crystal, symmetry, case, functional, result
A15 V3Ge, Pm-3n, +2.4% shear strain between [001] and [110], HSE06, density of states within about 0.2 eV of the Fermi level 0.947 states/eV per atom; energy relative to the unstrained cell 0.073 meV/atom; shear stress 0.986 GPa
orthorhombic NbWAlCu, Pmm2, -, HISS, density of states within about 0.2 eV of the Fermi level 0.416 states/eV per atom; mean Fermi velocity 4.209 10⁵ m/s
orthorhombic InAg3, Pmmm, -, HSE06, density of states within about 0.2 eV of the Fermi level 0.265 states/eV per atom; mean Fermi velocity 12.20 10⁵ m/s
hexagonal Re2N, P63/mmc, -, TM, density of states within about 0.2 eV of the Fermi level 0.377 states/eV per atom